Simulation summary

compound & symmetry & system & theory & result \\
\hline
YSc$_6$N$_7$ & R$\bar{3}$m & -0.5% isotropic strain within the (0001) plane & PBEsol & unit-cell edge length a 3.187 Å; unit-cell edge length c 55.05 Å; density 4.699 g/cm^3; average distance from each atom to its closest neighbor 2.252 Å; smallest first-neighbour distance of yttrium 2.346 Å; longest center-to-vertex distance in the Y coordination polyhedron 2.346 Å \\
Sc2SeTe2 & P-6m2 & -2% biaxial strain in the (0001) plane & PBE & theoretical electronic band gap 0.0 eV \\
TiSnS$_4$ & Imma & [100] axis strained uniaxially by +2% & PBE & strain-induced change in total energy 2.010 meV/atom; uniaxial stress σ (positive in tension) 1.497 GPa \\
W$_6$NiZn & Pm$\bar{3}$ & lattice parameters set to Ta$_6$NiZn values & PBEsol & density of states within about 0.2 eV of the Fermi energy 0.873 states/eV per atom \\
Sr$_2$SBr$_2$ & Ibam & - & MACE-MPA-0 (machine-learned potential) & atomic volume 37 Å³ per atom \\
LiMn$_2$S$_4$ & Fd$\bar{3}$m & - & PBE & largest atomic spin magnetic moment 2.517 μB \\
MgCdZn$_2$O$_4$ & Cm & - & MACE-MPA-0 (machine-learned potential) & atomic volume 13 Å³ per atom \\
Nb3Br8 & R-3m & +1% biaxial strain in the (0001) plane & PBE+D3(BJ) & strain along the (0001) plane normal -0.420 % \\